Calculated properties

AuPtZr in P-4m2, No. 115 was studied in r2SCAN meta-GGA, where its net moment equals 0.00 μB per atom.
Within r2SCAN+rVV10, AgAsBr<sub>5</sub>Ca<sub>2</sub>Y in R-3m, No. 166 is found to have a net moment of 0.00 μB per atom.
Within r2SCAN+rVV10, ordered MoTe<sub>1.5</sub>S<sub>0.5</sub> in P-6m2, No. 187 is found to have a net moment of 0.00 μB per atom.
BaGeF6 in R-3m was studied in r2SCAN meta-GGA, where its net moment equals 0.00 μB per atom.
As<sub>3</sub>Ge<sub>4</sub>Hf<sub>6</sub>Pd<sub>4</sub>Pt<sub>3</sub> in R3, No. 146 was studied in r2SCAN meta-GGA, where its net moment equals 0.00 μB per atom.
N<sub>4</sub>Re<sub>2</sub>Zn in Imm2, No. 44 was studied in r2SCAN meta-GGA, where its net moment equals 0.00 μB per atom.
BiO<sub>4</sub>Ru in P2<sub>1</sub>/c, No. 14 was studied in r2SCAN meta-GGA, where its net moment equals 0.00 μB per atom.
Within r2SCAN meta-GGA, AcO<sub>4</sub>Ta in C2/c, No. 15 is found to have a net moment of 0.00 μB per atom.